An O atom (neighbours Ga at 1.92 Å (which has 4 O), Ga at 1.98 Å (3 O), Ga at 2.03 Å (5 O), Zn at 2.18 Å (4 O); 2.8 Å from the defect) at interstitial H (charge -1; as H on metal; nearest metals Ga at 1.5 Å, Ga at 3.3 Å, Zn at 3.3 Å, Ga at 3.3 Å and Ga at 3.4 Å) in amorphous GaZnO_x (Ga/Zn = 2/1) was studied in r²SCAN (remark: not checked against measurements; a learned potential made the glass; usually not the lowest form at this charge; includes a lasting rearrangement of the glass; without the cell's charged background, about 0.2 eV higher per unit of positive charge; with the core hole its sign may differ), where its O 1s binding energy shift in the initial-state approximation, relative to the O mean in the pristine film equals 0.94 eV and its initial-state O 1s core-level binding energy shift relative to the same atom in the defect-free structure equals 0.80 eV.
Within DD-RSH-CAM, K_{i} in cubic AlSb (remark: a lower state may be missing; this method missed its lab check) is found to have a highest stable charge q of 1 e and a lowest stable charge state of 0.00 e.
Within LAK on r2SCAN geometries, a Ga atom (bonded to 4 O; 3.16 Å from the defect) at interstitial H (charge -1; as a hydroxyl; nearest metals In at 2.5 Å, Ga at 2.6 Å, Ga at 2.6 Å, In at 3.0 Å and Ga at 3.2 Å) in amorphous InGaO_x (In/Ga = 1/5) (remark: such values missed their lab check; a learned potential made the glass; metals trap two of the electrons, and in HSE06 such forms are almost never as stable as charge +1) is found to have a ⁷¹Ga quadrupolar coupling constant C_Q of 24.8 MHz.
Within rev-vdW-DF2, the band of the Si-O stretch of O bonded to Hf and Si (mixed with the Hf-O stretch of O bonded to Hf and Si; one mode per cell) at the reacting site before the step O-HfCl3* + H → O-HfCl2* + HCl (earlier: HfCl4 binds at O-H and loses Cl as HCl) on α-cristobalite SiO2(101) surface with 4.9 single silanol groups per nm² (simulation cell of 1.6 nm²) is found to have an average length of the bonds undergoing the stretching vibration of 1.631 Å.
A La_{Zr}-N_{O} pair in monoclinic ZrO2 (charge +1, spin 1/2, on the O site with 3 Zr at a mean 2.09 Å, about C1 symmetry, nucleus: Zr with 7 O at 2.06 to 2.33 Å, 3.22 Å from the atom with the most spin) was studied in HSE06 (remark: the isotropic part is numerically unsure by about 3 MHz; the isotropic part lacks core polarization), where its A(⁹¹Zr) principal value (smallest in magnitude) equals -11.0 MHz, its intermediate-magnitude principal value of the ⁹¹Zr hyperfine tensor equals -11.1 MHz and its ⁹¹Zr principal hyperfine coupling constant of largest magnitude equals -16.7 MHz.
Within r2SCAN+rVV10, the reaction N2H4 → NHNH2* + H* (dissociative adsorption) on bare GaAs(110) (1.35 nm² cell) (remark: this method missed its lab check on barriers) is found to have an activation energy from the adsorbed state of 1.84 eV, an apparent activation energy (TS relative to the separated reactants) of 0.39 eV and a reverse activation energy of 0.94 eV.
Within B3LYP-D4/C-PCM, the aqueous cleavage of the Al-O bond of [Al(OH)3-OSi(OH)3]⁻ (a cluster model of a silicate of Al) by water (hydrolysis in pure water, 3 additional explicit water molecules) (remark: this method missed its lab check; the metal has fewer neighbors than in many solids, so may react far more easily than its film; the metal may hold too few waters; ωB97M-V's barriers on metals are below measured ones; forms with a further bridge, which can be much lower, were left out) is found to have a ΔG at 25 °C from the lower to the upper of the two points defining the ωB97M-V barrier of 67.2 kJ mol⁻¹.
the aqueous oxidation of the Si-Si bond of Si(OSiH3)(SiH3)(OH)-SiH3 (a cluster model of silicon with oxygen) by peracetic acid (1 M etchant, +3 explicit H2O, multi-step oxidation) was studied in ωB97M-V/SMD//B3LYP-D4 (remark: this method missed its lab check), where its G_rel of the intermediate (adduct, 25 °C, separated reactants as reference) equals 60.8 kJ mol⁻¹ and its ΔG(isolated reactants → TS2) at 25 °C (Si-O forms while Si-Si and O-O break in TS2) equals 79.8 kJ mol⁻¹.
[Mn(C6H5O2)(H2O)4]⁺(aq) = [Mn(C6H4O2)(H2O)4](aq) + H⁺(aq) (ligand, in any protonation state: catecholate) was studied in ωB97M-V/SMD//B3LYP-D4 with 12 explicit outer waters (remark: this method missed its lab check; the method's mean absolute error on like measurements is 1.6 log units), where its pKa (25 °C) equals 5.1 and its standard Gibbs free energy of reaction at 25 °C equals 29.0 kJ mol⁻¹.
SiMe4 adsorbed on chlorinated rutile TiO2(110), with 2.6 terminal Cl and 2.6 bridging Cl per nm² (coverage 0.87 per nm², intact) was studied in r2SCAN+rVV10 (remark: not checked against measurements; depends on the slab's thickness; at best metastable, as a reacted form is lower in r2SCAN+rVV10), where its adsorption energy, defined as E(adsorbate/surface) − E(surface) − E(free adsorbate) equals -0.64 eV.
Ga on Ge's site next to Sb on Ge's site in diamond-cubic Ge (Fd-3m) (at the measured lattice, charge 0, atom: Ge with 1 Ga at 2.41 Å and 3 Ge at 2.44 Å, 2.4 Å from the defect) was studied in r2SCAN ΔSCF (remark: such values missed their lab check; one k-point can split like atoms by about 0.3 eV), where its Ge 2p BE shift vs. pristine crystal equals -0.29 eV, its initial-state Ge 2p binding-energy shift with respect to the pristine crystal equals -0.28 eV and its screening contribution to the Ge 2p binding-energy shift with respect to the pristine crystal equals -0.01 eV.
Be on Ga's site next to P on N's site in wurtzite GaN (P63mc) (charge +1, atom: Be with 3 N at 1.68 to 1.73 Å and 1 P at 2.14 Å, part of the defect) was studied in r²SCAN, where its net Bader charge on Be in the ground state equals 1.68 e.
Within r²SCAN, P substituted for Si at the coincidence interface of tetragonal MoSi2(110) and the TiN(001) surface (substituting at the most open Si lattice site, areal density one solute per 1.06 nm², 6:12 cell matching, rotation angle 1.7°, TiN in-plane strains of 2.7% and -3.8%) (remark: not checked against measurements; an idealized interface, with no sites tried inside the TiN) is found to have a solute segregation energy, referenced to a substitutional site in bulk MoSi2 (negative values favour segregation) of -0.55 eV.
V_O with added H near the a-HfO2/a-Al2O3 interface (0.1 Å deep in a-Al2O3, measured from interface 1) was studied in HSE06 (remark: one site in one model; a metastable level; the passivant doesn't stay bonded at the defect; this method missed its lab check), where its defect level (+2/+1) above E_V of a-HfO2 equals 2.09 eV.
An ordered monolayer of the alcohol C18H38O (R-OH → RO* + ½ H2, R = octadecyl) on bare (111)-oriented gold surface (grafting density 5.49 molecules/nm², 2 per simulation cell) was studied in optB88-vdW on rev-vdW-DF2 geometries (remark: this kind of calculation missed its lab check; such changes were mostly too negative; noisy by about 0.05 eV; without the herringbone reconstruction), where its Φ_coated − Φ_uncoated equals -0.70 eV.
An ordered monolayer of the amine C6H7N (R-NH2 → RNH2*, R = phenyl) on bare (0001)-oriented rhenium surface (grafting density 5.08 molecules/nm², 2 per simulation cell) was studied in optB88-vdW on rev-vdW-DF2 geometries (remark: not checked against measurements; not every molecule is bonded to the surface), where its average reaction energy per adsorbate (uncoated surface and gas as reference, negative = favourable) equals -1.09 eV.